Calculated properties

[DFT-PBEsol] Li2CS3 in C2/c, no. 15: hole effective mass m_h* harmonically averaged over directions = 1.887 m₀
[DFT-PBE] Cd3Zn3SSe5 in P3m1, no. 156, neutral S_Se (site 2 of 5), 36-atom cell: computed largest E_g near the Fermi energy = 0.732 eV, computed E_gap (HOMO-LUMO) = 0.732 eV
[EAM (force field)] PdNi2 (001) in C2/c, no. 15, 8.4 Å film: surface energy σ = 1.6 J/m2
[DFT-PBE] K2TiF6 in P-3m1, no. 164, Ba_K, 1 in 6: total spin moment per cell = 1 μ_B, maximum local spin moment = 0.239 μ_B
[DFT (r2SCAN)] NbSi3C4 in R3m: lattice constant a = 3.139 Å, c lattice constant = 31.80 Å
[SevenNet-l3i5 (machine-learned potential)] SrPdPtAs2 in Cmme, Ag substituting for Pt, 1 in 6: energy of substitution = 1.3 eV
[DFT (r2SCAN)] SnSi2Ge3 (11-20) in P3m1, no. 156, 8.1 Å film, hydrogen-capped: surface energy referenced to the bulk and molecular H2 = 0.194 J/m2
[HSEsol] HfMoAs4 in Cm, no. 8: computed E_gap (HOMO-LUMO) = 0.113 eV
[PBE+D3(BJ)] HfPtS2Se2 in Pm, no. 6: computed energy gap = 0.4 eV
[DFT-PBE] CuIn2PS2 in I-4m2, (100) surface, 8.0 Å film: ionization potential = 4.8 eV
[WC] MoPt2-type VNi2 (001), 15.0 Å film: mean density of states in a window of roughly ±0.2 eV centred on E_F = 1.085 states/eV per atom
[BLYP] TaNbO5 in Pmc21, N substituting for O (site 1 of 5), 10% N: computed largest E_g near the Fermi energy = 1.304 eV, computed E_gap (HOMO-LUMO) = 0.402 eV
[GFN1-xTB (tight binding)] Ge2C3Si3 in P3m1: atomic volume = 15 Å3/atom
[DFT-PBEsol] RbLuOS (11-20) in R3m, no. 160, 5.5 Å film (remark: doubtful: it includes the strain energy of another functional's geometry): surface energy σ = 0.7 J/m2
[PBE+rVV10L] NbMoAl10 in R-3: mean density of states in a window of roughly ±0.4 eV centred on E_F = 0.234 states/eV per atom
[vdW-DF2] Ta3SnS6 in P63/mcm, no. 193, neutral Sn_S, 40-atom cell, from the pure elements (remark: doubtful: it includes the strain energy of another functional's geometry): formation energy E_f = 3.9 eV